Simulation summary

Σ13(510) boundary of Rh with B segregated to both interstitial position 3 and the compact substitutional site
functional: PET-MAD (a learned potential)
energy of segregation per defect: -0.943 eV
excess volume ΔV/A: 0.545 Å

Σ3(111) Cu GB with S inserted in cavity 1
functional: PET-MAD (a learned potential)
energy of segregation per defect: 0.793 eV
grain boundary energy per unit area: 2.32 J/m2
excess volume ΔV/A: 2.63 Å

O adsorbed on a Pt/Os/Pt(111) sandwich structure strained by +0.5%
functional: PET-MAD (a learned potential)
O chemisorption energy at 1/4 ML: -1.89 eV
differential O chemisorption energy (1/4 → 1/2 ML): -1.12 eV
O adsorption energy (θ = 1/2 → 1 ML): -0.307 eV
ν⊥(O) at 1/4 ML: 419 cm⁻¹

substitutional P on Si site 1 (1 Ge and 3 Si neighbours) in plane 3 of the a-Ti0.50(Si,Ge)0.50/Si0.5Ge0.5 contact (wide sample 10)
functional: a tunnelling model on HSE06+SOC
decimal logarithm of the specific contact resistivity in ohm cm²: -9.03

P hopping along NH(for O)-Si⁴⁺-O at a Si(110)/SiO2 interface, model C (around 30: Si-O-Si 156° and 147°) at -3.0% strain
functional: hybrid DFT (HSE06)
formation energy referenced to the atom in crystalline Si: 3.82 eV
energy difference for the hop (final minus initial): 0.595 eV

insertion AlCl + H3Si–PH2 → H3Si–AlCl–PH2
functional: ωB97M-V (Psi4, def2-TZVPD, basis: jun-cc-pV(Q+d)Z)
E_bind of the complex: 12.57 kJ/mol
net energy change from reactants to products: -77.59 kJ/mol

Sb for Si in plane 4 (site 1, with 1 Ge and 3 Si as neighbours) at a contact of amorphous Ti0.33(Si,Ge)0.67 on Si0.5Ge0.5, sample 4
functional: a tunnelling model on HSE06+SOC
decimal logarithm of the specific contact resistivity in ohm cm²: -9.45

oxygen on the (0001) face of rhenium
functional: HSE06 (our DFT code, free layers: 2, layers: 4, vacuum ang: 18)
O chemisorption energy at 1/4 ML: -3.72 eV
differential O chemisorption energy (1/4 → 1/2 ML): -3.61 eV

a-Ti0.33Si0.67/Si contact sample #1 with Si-site Al in the film (site #3, neighbors 5 × Ti, 2 × Si)
functional: r2SCAN (VASP, relaxed)
ΔE_seg (bulk reference): -1.15 eV
change in n-type Schottky barrier height: -0.0233 eV
ΔV on dopant incorporation: -0.00463 Å³

a (11-24) grain boundary in Ru with S in hole 1 and S in hole 2 and S for its tight atom
functional: r2SCAN (our DFT code, on a learned potential's structure, coarse mesh)
energy of segregation per defect: -1.97 eV
grain boundary energy per unit area: -0.908 J/m2

Si hop via Si0–Si2+–O at the (001) Si/SiO2 interface (model A, entry 47, d_Si–Si = 2.36 Å, θ_Si–O–Si = 147°)
functional: hybrid DFT (HSE06)
formation energy referenced to the atom in crystalline Si: 4.61 eV
energy difference for the hop (final minus initial): -1.39 eV
migration energy barrier: 0.0866 eV

O adsorbed on a Cu/Pt/Cu(111) sandwich structure strained by +6%
functional: PET-MAD (a learned potential)
O chemisorption energy at 1/4 ML: -3.00 eV
differential O chemisorption energy (1/4 → 1/2 ML): -1.84 eV
O adsorption energy (θ = 1/2 → 1 ML): -0.237 eV
ν⊥(O) at 1/4 ML: 427 cm⁻¹

As substituting for Si in plane 4 (site 1, 4 Si neighbors) at the a-Ti0.50Si0.50/Si interface, sample 1
functional: r2SCAN (VASP, relaxed)
ΔE_seg (bulk reference): -0.273 eV
change in n-type Schottky barrier height: -0.447 eV
ΔV on dopant incorporation: 3.19 Å³

Se for Si in plane 3 (site 3, with 4 Si as neighbours) at a contact of amorphous Co0.50Si0.50 on Si, sample 2
functional: a tunnelling model on r2SCAN (VASP, relaxed)
decimal logarithm of the specific contact resistivity in ohm cm²: -9.49

oxygen on the (111) face of aluminum
functional: the mean of r2SCAN and BEEF-vdW
O chemisorption energy at 1/4 ML: -4.46 eV
differential O chemisorption energy (1/4 → 1/2 ML): -4.79 eV
O adsorption energy (θ = 1/2 → 1 ML): -5.11 eV
ΔΦ at 1/4 ML: -0.07 eV
ν⊥(O) at 1/4 ML: 373 cm⁻¹
ΔE_swap of the top two layers with O adsorbed: 0.00 eV/atom

Se for Si in plane 2 (site 1, with 1 Ti and 4 Si as neighbours) at a contact of amorphous Ti0.50Si0.50 on Si, sample 2
functional: r2SCAN (VASP, relaxed)
ΔE_seg (bulk reference): -1.44 eV
change in n-type Schottky barrier height: 0.376 eV
ΔV on dopant incorporation: 0.216 Å³

the insertion of AlH into H3Si-PH2
functional: OrbMol (a learned potential, on PBE0 structures)
E_bind of the complex: 6.24 kJ/mol
barrier to insertion: 126.33 kJ/mol
net energy change from reactants to products: -123.99 kJ/mol

In substituting for Si in plane 3 (site 2, 4 Si neighbors) at the a-Ti0.50Si0.50/Si interface, sample 1
functional: HSE06+SOC (our DFT code)
ΔE_seg (bulk reference): -0.604 eV
change in n-type Schottky barrier height: 0.417 eV

oxygen adlayer formed by exposing Rh(111) to 30 langmuirs of O2 at 300 K
functional: r2SCAN (VASP, hop ceiling: 10)
chemisorption energy of the last oxygen atoms added: -1.96 eV
average O adsorption energy: -2.03 eV

a (10-14) grain boundary in Ru, second form
functional: PET-MAD (a learned potential, grain ang: 20, relaxed ang: 15)
grain boundary energy per unit area: 1.57 J/m2
excess volume ΔV/A: 0.245 Å

Cu Σ9(114) GB with interstitial C at site 1
functional: r2SCAN (our DFT code, relaxing)
energy of segregation per defect: -0.222 eV
grain boundary energy per unit area: 0.58 J/m2
excess volume ΔV/A: 0.435 Å

S substituting for Si in plane 2 (site 1, 4 Si neighbors) at the a-Ti0.50Si0.50/Si interface, sample 23
functional: DFT (r2SCAN)
ΔV on dopant incorporation: 0.369 Å³
residual energy after dopant removal: 0.00024 eV
absolute residual volume change after dopant removal: 0.013 Å³

oxygen on a monolayer of Re on Ru on Re(0001) at +1% strain
functional: r2SCAN (VASP, four layers)
O chemisorption energy at 1/4 ML: -3.77 eV
differential O chemisorption energy (1/4 → 1/2 ML): -3.67 eV
O adsorption energy (θ = 1/2 → 1 ML): -3.35 eV
ΔΦ at 1/4 ML: 0.01 eV

Ge hopping along Si¹⁺-O-Si²⁺ at a Si(110)/SiO2 interface, model A (across 10: Si-O-Si 139°) at +4.2% strain
functional: PET-MAD (a learned potential)
energy difference for the hop (final minus initial): 0.367 eV
migration energy barrier: 1.55 eV

O2 on 3/4 ML O/Ir(111) under -1.8% lattice strain
functional: the mean of r2SCAN and BEEF-vdW
activation barrier for dissociation of O2: 1.2 eV
E_ads(O2, dissociative): 0.462 eV
φ of the starting surface before O2 is added: 6.48 eV

a (10-13) grain boundary in Ru with O in hole 1, in a 3-fold cell
functional: PET-MAD (a learned potential)
energy of segregation per defect: -0.736 eV
excess volume ΔV/A: 0.181 Å

oxygen adlayer on an Ag(111) slab strained by +3%
functional: the mean of r2SCAN and BEEF-vdW
O chemisorption energy at 1/4 ML: -0.504 eV
differential O chemisorption energy (1/4 → 1/2 ML): 0.459 eV
O adsorption energy (θ = 1/2 → 1 ML): 1.46 eV
ΔΦ at 1/4 ML: 1.1 eV
ν⊥(O) at 1/4 ML: 327 cm⁻¹
ΔE_swap of the top two layers with O adsorbed: 0.00 eV/atom

oxygen adlayer on a Fe(110) slab strained by +0.5%
functional: PET-MAD (a learned potential)
O chemisorption energy at 1/4 ML: -4.86 eV
differential O chemisorption energy (1/4 → 1/2 ML): -3.37 eV
O adsorption energy (θ = 1/2 → 1 ML): -2.77 eV
ν⊥(O) at 1/4 ML: 478 cm⁻¹